[DD-PBE0 on HSE06 geometries] wurtzite GaN (space group P63mc), Cd on Ga's site next to Zn on Ga's site, charge 0, spin 1, about C1 symmetry, nucleus: Ga with 4 N at 1.93 to 1.95 Å, 4.8 Å from the atom with the most spin (remark: the isotropic part lacks core polarization): isotropic ⁶⁹Ga hyperfine coupling a = -38.4 MHz, axial ⁶⁹Ga hyperfine coupling b (A∥ = a + 2b) = 0.89 MHz
[r²SCAN on HSE06 geometries] monoclinic Ga2O3, Hf-Mg pair (HfGa–MgGa), charge +1, spin 1/2, on the Ga site with 6 O at a mean 2.00 Å and the Ga site with 6 O at a mean 2.00 Å, about C1 symmetry, nucleus: Ga with 4 O at 1.81 to 1.92 Å, 1.92 Å from the atom with the most spin (remark: the isotropic part lacks core polarization; in a test radical the isotropic part was over 25% off the all-electron value): isotropic ⁶⁹Ga hyperfine coupling a = -75.2 MHz, axial ⁶⁹Ga hyperfine coupling b (A∥ = a + 2b) = 1.84 MHz